Simulation summary

## trigonal Ti<sub>2</sub>TaS<sub>5</sub>Se [P3m1], at a pressure of 1.5 GPa
r2SCAN+D3(BJ) results
softest optical mode frequency at q = 0 (negative if unstable): 32.54 cm-1

## cubic MgZnGe [F-43m]
DFT (PBEsol) results
softest optical mode frequency at q = 0 (negative if unstable): 171.4 cm-1
electron mean free path at 300 K: 13.90 nm

## orthorhombic Al<sub>4</sub>P<sub>3</sub>As [Amm2]
optPBE-vdW results
softest optical mode frequency at q = 0 (negative if unstable): 88.40 cm-1

## tetragonal SrRuFeB<sub>2</sub> [I-4m2]
SevenNet-l3i5 (machine-learned potential) results
softest optical mode frequency at q = 0 (negative if unstable): 91.04 cm-1

## trigonal Cd<sub>3</sub>ZnS<sub>3</sub>Te [P3m1], under biaxial strain of +1.5% in the (0001) plane
r2SCAN meta-GGA results
softest optical mode frequency at q = 0 (negative if unstable): 24.90 cm-1

## monoclinic MgZn<sub>3</sub>S<sub>2</sub>Te<sub>2</sub> [C2], -0.8% [100] uniaxial strain
HSE06 hybrid DFT results
softest optical mode frequency at q = 0 (negative if unstable): 69.11 cm-1

## tetragonal CaZnO<sub>2</sub> [P4/mmm]
r2SCAN meta-GGA results
softest optical mode frequency at q = 0 (negative if unstable): -276.1 cm-1

## cubic GaNbF<sub>6</sub> [Fm-3m]
PET-MAD-S 1.6 (machine-learned potential) results
softest optical mode frequency at q = 0 (negative if unstable): -36.67 cm-1